CsVSeS2 (P-1) by r2SCAN+rVV10 => heat of formation -1.18 eV atom⁻¹
K4Cr2O7 (C2) by r2SCAN+U => heat of formation -2.01 eV atom⁻¹
K2TiMo3O12 (R-3m) by r²SCAN => heat of formation -2.32 eV atom⁻¹
CaCe2PuN4 (Imma) by r²SCAN => heat of formation -1.56 eV atom⁻¹
Fe4PdPt15 (P4/mmm) by r²SCAN => heat of formation -0.25 eV atom⁻¹
K3Sc3TiS8 (R-3m) by r²SCAN => heat of formation -1.93 eV atom⁻¹
Sc6RuRh (I4/mmm) by r²SCAN => heat of formation -0.42 eV atom⁻¹
C21H14ClFO2 (P-1) by r2SCAN+rVV10 => heat of formation -0.12 eV atom⁻¹